Simulation summary

According to r2SCAN, cubic lead dioxide (PbO₂) (No. 205) has a shear modulus of 19 GPa and a Young's modulus of 54 GPa.

At the r2SCAN level, orthorhombic Al₂PdRh (No. 51) shows a shear modulus of 42 GPa and a Young's modulus of 117 GPa.

According to r2SCAN, monoclinic SnSc₂Y₂SiO (No. 12) has a shear modulus of 57 GPa and a Young's modulus of 141 GPa.

At the r²SCAN+rVV10 level, trigonal GaIn₂As₃ (No. 156) shows a shear modulus of 32 GPa and a Young's modulus of 83 GPa.

At the PBEsol level, triclinic MgSiTe₃ (No. 2) shows a shear modulus of 9 GPa and a Young's modulus of 25 GPa.

At the PBEsol level, NaY2S3 (P-3m1) shows a shear modulus of 38 GPa and a Young's modulus of 94 GPa.

At the r2SCAN level, trigonal Sn₄Ta₃Hf₆C₆ (No. 164) shows a shear modulus of 96.3 GPa and a Young's modulus of 240 GPa.

At the r2SCAN level, tetragonal Ta₃O₂ (No. 123) shows a shear modulus of 124 GPa and a Young's modulus of 316 GPa.

According to r2SCAN, hexagonal PtNa (No. 187) has a shear modulus of 42 GPa and a Young's modulus of 110 GPa.

At the PBEsol level, orthorhombic NbTi₃N₅ (No. 63) shows a shear modulus of 172 GPa and a Young's modulus of 424 GPa.

At the r2SCAN level, Li23Nb8O32 (Cm) shows a shear modulus of 52 GPa and a Young's modulus of 132 GPa.

At the r2SCAN level, monoclinic SnNiLi (No. 11) shows a shear modulus of 39 GPa and a Young's modulus of 101 GPa.